Relaxed structures from a DFT study of SiBrI adsorbed on Si-terminated ZrSi2(021) (axes c < a < b)

They can include metastable forms and reference structures, such as a clean host or a free molecule. Learned potentials proposed many of the starting structures, and made any amorphous part.

A slab (BrISi37Zr18), relaxed in rev-vdW-DF2 with the first 30 atoms held:
57
Lattice="9.9472 0 0 -3.7619 9.2084 0 0 0 25" pbc="T T F"
Si 2.498 0.55 6
Si 4.559 3.619 6
Si 6.621 6.689 6
Si 7.399 1.712 6.352
Si -0.487 4.781 6.352
Si 1.575 7.851 6.352
Zr 9.669 0.187 7.045
Zr 1.783 3.256 7.045
Zr 3.845 6.326 7.045
Zr 4.782 1.242 7.301
Zr 6.844 4.311 7.301
Zr -1.041 7.381 7.301
Si -0.833 2.787 7.994
Si 1.229 5.856 7.994
Si 3.291 8.926 7.994
Si 2.007 0.879 8.345
Si 4.068 3.949 8.345
Si 6.13 7.018 8.345
Si 5.917 2.707 9.291
Si -1.969 5.777 9.291
Si 0.093 8.846 9.291
Si 8.756 0.8 9.642
Si 0.871 3.869 9.642
Si 2.932 6.939 9.642
Zr 3.141 2.345 10.335
Zr 5.202 5.414 10.335
Zr -2.683 8.484 10.335
Zr 6.14 0.33 10.591
Zr 8.202 3.4 10.591
Zr 0.316 6.469 10.591
Si 0.516 1.888 11.276
Si 2.584 4.944 11.303
Si 4.636 8.037 11.263
Si -2.485 6.146 11.648
Si 5.384 3.041 11.669
Si -0.423 9.203 11.674
Si 7.201 1.84 12.639
Si -0.669 4.91 12.586
Si 1.405 7.96 12.577
Si -3.608 9.073 12.945
Si 2.245 2.896 13.024
Si 4.338 6.045 12.979
Zr 6.62 4.48 13.594
Zr -1.285 7.541 13.644
Zr 4.53 1.36 13.694
Zr -0.394 2.498 13.838
Zr 1.639 5.567 13.87
Zr 3.719 8.634 13.886
Si 3.891 4.178 14.445
Si 1.725 0.922 14.512
Si 5.952 7.181 14.524
Si -0.884 5.024 14.929
Si 1.201 8.07 14.908
Si 7.107 1.995 15.023
Si 5.516 3.517 16.05
Br 4.077 1.719 16.655
I 6.071 4.576 18.24

A slab (BrISi37Zr18), relaxed in rev-vdW-DF2 with the first 30 atoms held:
57
Lattice="9.9472 0 0 -3.7619 9.2084 0 0 0 25" pbc="T T F"
Si 2.498 0.55 6
Si 4.559 3.619 6
Si 6.621 6.689 6
Si 7.399 1.712 6.352
Si -0.487 4.781 6.352
Si 1.575 7.851 6.352
Zr 9.669 0.187 7.045
Zr 1.783 3.256 7.045
Zr 3.845 6.326 7.045
Zr 4.782 1.242 7.301
Zr 6.844 4.311 7.301
Zr -1.041 7.381 7.301
Si -0.833 2.787 7.994
Si 1.229 5.856 7.994
Si 3.291 8.926 7.994
Si 2.007 0.879 8.345
Si 4.068 3.949 8.345
Si 6.13 7.018 8.345
Si 5.917 2.707 9.291
Si -1.969 5.777 9.291
Si 0.093 8.846 9.291
Si 8.756 0.8 9.642
Si 0.871 3.869 9.642
Si 2.932 6.939 9.642
Zr 3.141 2.345 10.335
Zr 5.202 5.414 10.335
Zr -2.683 8.484 10.335
Zr 6.14 0.33 10.591
Zr 8.202 3.4 10.591
Zr 0.316 6.469 10.591
Si 0.507 1.886 11.305
Si 2.577 4.963 11.294
Si 4.634 8.02 11.278
Si -0.399 9.185 11.64
Si 5.42 3.057 11.658
Si -2.47 6.095 11.651
Si 7.258 1.826 12.571
Si -0.647 4.863 12.601
Si 1.423 7.961 12.575
Si -3.569 9.079 12.929
Si 2.273 2.999 13.016
Si 4.282 5.994 13.012
Zr 4.574 1.404 13.619
Zr -1.224 7.5 13.577
Zr 6.619 4.461 13.681
Zr 3.721 8.648 13.82
Zr 1.661 5.576 13.886
Zr -0.397 2.461 13.956
Si 1.941 0.902 14.361
Si 6.031 7.212 14.538
Si 3.885 4.095 14.572
Si 6.987 1.946 14.892
Si -0.866 5.039 14.939
Si 1.201 8.124 14.912
Si -2.928 8.859 16.015
I -0.266 1.756 17.144
Br -1.81 7.911 17.749

A slab (BrISi37Zr18), relaxed in rev-vdW-DF2 with the first 30 atoms held:
57
Lattice="9.9472 0 0 -3.7619 9.2084 0 0 0 25" pbc="T T F"
Si 2.498 0.55 6
Si 4.559 3.619 6
Si 6.621 6.689 6
Si 7.399 1.712 6.352
Si -0.487 4.781 6.352
Si 1.575 7.851 6.352
Zr 9.669 0.187 7.045
Zr 1.783 3.256 7.045
Zr 3.845 6.326 7.045
Zr 4.782 1.242 7.301
Zr 6.844 4.311 7.301
Zr -1.041 7.381 7.301
Si -0.833 2.787 7.994
Si 1.229 5.856 7.994
Si 3.291 8.926 7.994
Si 2.007 0.879 8.345
Si 4.068 3.949 8.345
Si 6.13 7.018 8.345
Si 5.917 2.707 9.291
Si -1.969 5.777 9.291
Si 0.093 8.846 9.291
Si 8.756 0.8 9.642
Si 0.871 3.869 9.642
Si 2.932 6.939 9.642
Zr 3.141 2.345 10.335
Zr 5.202 5.414 10.335
Zr -2.683 8.484 10.335
Zr 6.14 0.33 10.591
Zr 8.202 3.4 10.591
Zr 0.316 6.469 10.591
Si 0.499 1.878 11.264
Si 2.585 4.946 11.305
Si 4.633 8.015 11.278
Si -0.443 9.185 11.648
Si 5.405 3.075 11.667
Si -2.495 6.119 11.673
Si 7.204 1.847 12.637
Si -0.652 4.896 12.578
Si 1.388 7.973 12.587
Si -3.58 9.126 12.936
Si 2.222 2.91 12.978
Si 4.346 6.039 13.025
Zr 4.54 1.393 13.597
Zr -1.283 7.549 13.642
Zr 6.631 4.499 13.693
Zr 3.724 8.636 13.841
Zr -0.407 2.5 13.888
Zr 1.649 5.586 13.879
Si 1.778 0.976 14.525
Si 3.789 4.023 14.453
Si 5.989 7.27 14.505
Si -0.84 5.047 14.909
Si 1.2 8.132 14.927
Si 7.011 1.892 15.021
Si 4.926 2.655 16.074
I 6.1 4.867 16.808
Br 4.183 1.812 18.046

A slab (BrISi37Zr18), relaxed in rev-vdW-DF2 with the first 30 atoms held:
57
Lattice="9.9472 0 0 -3.7619 9.2084 0 0 0 25" pbc="T T F"
Si 2.498 0.55 6
Si 4.559 3.619 6
Si 6.621 6.689 6
Si 7.399 1.712 6.352
Si -0.487 4.781 6.352
Si 1.575 7.851 6.352
Zr 9.669 0.187 7.045
Zr 1.783 3.256 7.045
Zr 3.845 6.326 7.045
Zr 4.782 1.242 7.301
Zr 6.844 4.311 7.301
Zr -1.041 7.381 7.301
Si -0.833 2.787 7.994
Si 1.229 5.856 7.994
Si 3.291 8.926 7.994
Si 2.007 0.879 8.345
Si 4.068 3.949 8.345
Si 6.13 7.018 8.345
Si 5.917 2.707 9.291
Si -1.969 5.777 9.291
Si 0.093 8.846 9.291
Si 8.756 0.8 9.642
Si 0.871 3.869 9.642
Si 2.932 6.939 9.642
Zr 3.141 2.345 10.335
Zr 5.202 5.414 10.335
Zr -2.683 8.484 10.335
Zr 6.14 0.33 10.591
Zr 8.202 3.4 10.591
Zr 0.316 6.469 10.591
Si 0.51 1.885 11.289
Si 2.573 4.954 11.276
Si 4.634 8.022 11.276
Si 5.415 3.045 11.66
Si -2.471 6.113 11.66
Si -0.42 9.19 11.666
Si 7.232 1.809 12.58
Si -0.64 4.899 12.58
Si 1.41 7.962 12.566
Si 4.319 6.008 12.923
Si 2.22 2.916 13.011
Si -3.56 9.12 13.011
Zr 6.667 4.431 13.642
Zr 4.557 1.392 13.662
Zr -1.265 7.533 13.662
Zr 1.676 5.586 13.827
Zr 3.71 8.614 13.827
Zr -0.401 2.496 13.88
Si 3.967 4.091 14.47
Si 5.96 7.058 14.47
Si 1.816 1.007 14.562
Si 7.033 1.925 14.924
Si -0.822 5.039 14.924
Si 1.207 8.098 14.897
Si 4.802 5.683 16.049
I 6.587 4.484 17.42
Br 3.476 6.574 17.675

A slab (BrISi37Zr18), relaxed in rev-vdW-DF2 with the first 30 atoms held:
57
Lattice="9.9472 0 0 -3.7619 9.2084 0 0 0 25" pbc="T T F"
Si 2.498 0.55 6
Si 4.559 3.619 6
Si 6.621 6.689 6
Si 7.399 1.712 6.352
Si -0.487 4.781 6.352
Si 1.575 7.851 6.352
Zr 9.669 0.187 7.045
Zr 1.783 3.256 7.045
Zr 3.845 6.326 7.045
Zr 4.782 1.242 7.301
Zr 6.844 4.311 7.301
Zr -1.041 7.381 7.301
Si -0.833 2.787 7.994
Si 1.229 5.856 7.994
Si 3.291 8.926 7.994
Si 2.007 0.879 8.345
Si 4.068 3.949 8.345
Si 6.13 7.018 8.345
Si 5.917 2.707 9.291
Si -1.969 5.777 9.291
Si 0.093 8.846 9.291
Si 8.756 0.8 9.642
Si 0.871 3.869 9.642
Si 2.932 6.939 9.642
Zr 3.141 2.345 10.335
Zr 5.202 5.414 10.335
Zr -2.683 8.484 10.335
Zr 6.14 0.33 10.591
Zr 8.202 3.4 10.591
Zr 0.316 6.469 10.591
Si 0.514 1.896 11.253
Si 2.564 4.949 11.272
Si 4.624 8.024 11.264
Si -0.379 9.177 11.643
Si 5.409 3.038 11.655
Si -2.455 6.098 11.651
Si 7.238 1.803 12.581
Si -0.633 4.885 12.587
Si 1.449 7.948 12.579
Si 4.273 5.942 13.009
Si -3.532 9.135 12.971
Si 2.286 2.92 13.056
Zr 4.603 1.373 13.645
Zr 6.637 4.41 13.642
Zr -1.189 7.496 13.62
Zr -0.411 2.507 13.821
Zr 3.766 8.63 13.844
Zr 1.679 5.544 13.864
Si 6.091 7.046 14.223
Si 1.952 0.884 14.492
Si 3.901 4.055 14.578
Si 7.026 1.966 14.919
Si -0.854 5.017 14.936
Si 1.235 8.089 14.915
Si 0.383 1.458 16.17
I 5.211 8.147 16.54
Br 1.295 1.711 18.215
